Calculated properties

According to r2SCAN+rVV10, the band of the bend of OH bonded to Ga (2 modes per cell) at the reacting site before the step O-H* + O-SiH2(NHtBu)* → (O)2SiH2* + tBuNH2 (earlier: SiH2(NHtBu)2 binds at O-H and loses NHtBu as tBuNH2) on amorphous InGaZnO$_4$ with a surface OH density of 6.9 nm⁻² (computational cell 1.2 nm² in area) (remark: such values missed their lab check in r2SCAN+rVV10; one small patch, and a learned potential made the glass) has an intensity-weighted band center in the harmonic approximation of 825 cm^-1.
At the r2SCAN+rVV10 level, the band of the umbrella of SiH3 bonded to O (mixed with the Si-O stretch of O bonded to Hf and Si; one mode per cell) at the reacting site after the step Hf-O-H* + SiH3(NiPr2) → Hf-O-SiH3* + HNiPr2 (earlier: HfCl4 binds at O-H and loses Cl as HCl, then H2O replaces the grafted group's Cl with OH, releasing HCl (three times)) on low-cristobalite SiO$_2$(101) (single-silanol coverage: 4.9 nm⁻²) (computational cell 1.6 nm² in area) (remark: such values missed their lab check in r2SCAN+rVV10; the product may have lower forms) shows a harmonic frequency of 978 cm^-1 and a harmonic frequency of the deuterated isotopologue (D replacing H) of 735 cm^-1.
According to r2SCAN, an Al–N defect pair (Al$_\text{In}$–N$_\text{O}$) in bixbyite In$_2$O$_3$ (charge 0, C1 symmetry, local vibrational mode: the highest of 3) (remark: its lab check passed, but had no case like this; may lie within the host's longitudinal optical band) has a harmonic vibrational frequency of 638 cm^-1.
At the r2SCAN+rVV10 level, the band of the C-C stretch of CH3 bonded to C (2 modes per cell) at the reacting site after the step ZnEt2 → ZnEt* + Et* on O/Ru(0001) at θ = 1/4 ML, hcp hollow sites, (2×2) (computational cell 1.0 nm² in area) (remark: such values missed their lab check in r2SCAN+rVV10; the product may have lower forms) shows an intensity-weighted band center in the harmonic approximation of 1010 cm^-1.